Simulation summary

Crystal & Symmetry & Case & Theory & Remark & E$_{surf}$ [J/m2] \\
\hline
TaNb2Ge2 & P4/mbm & (101) surface, 9.4 Å film & PET-MAD-S 1.6 (machine-learned potential) & - & 2.02 \\
Hf$_4$AuZnC$_2$ (11$\bar{2}$0) surface & P$\bar{6}$m2, hexagonal & 8.1-Å-thick slab & DFT-PBEsol & - & 2.12 \\
Ta$_3$Nb$_4$Mn (110) surface & P4/mmm, tetragonal & 4.5-Å-thick slab & HISS & doubtful: it includes the strain energy of another functional's geometry & 1.99 \\
Sc$_3$C (11$\bar{2}$0) surface & R$\bar{3}$m, rhombohedral & 4.9-Å-thick slab & r2SCAN+rVV10 & doubtful: it includes the strain energy of another functional's geometry & 1.73 \\
KTaO3 & R-3 & (11-20) surface, 5.4 Å film & rev-vdW-DF2 & doubtful: it includes the strain energy of another functional's geometry & 0.61 \\
YbAl$_2$Ge$_2$ (0001) surface & P$\bar{3}$m1, trigonal & 6.7-Å-thick slab & DFT-HSE06 & doubtful: it includes the strain energy of another functional's geometry & 0.86 \\
MnFe$_3$Co (100) surface & Imm2, orthorhombic & 6.0-Å-thick slab & MEAM (force field) & - & 2.15 \\
LiTiFePt (110) surface & F$\bar{4}$3m, cubic & 6.2-Å-thick slab & DFT-PBEsol & - & 1.84 \\
Zr$_2$NbCN$_2$ (11$\bar{2}$0) surface & P$\bar{3}$m1, trigonal & 9.6-Å-thick slab & PET-OMat-S (machine-learned potential) & - & 2.38 \\
Hf$_2$Ti$_3$CN$_4$ (110) surface & I4mm, tetragonal & 8.7-Å-thick slab & PET-OMat-S (machine-learned potential) & - & 1.13 \\
IrRh2Pt & R-3m & (11-20) surface, 12.2 Å film & DFT-r2SCAN & - & 2.63 \\
IrIn$_2$O$_6$ (001) surface & Pnnm, orthorhombic & 17.4-Å-thick slab & DFT (LDA) & doubtful: it includes the strain energy of another functional's geometry & 1.55 \\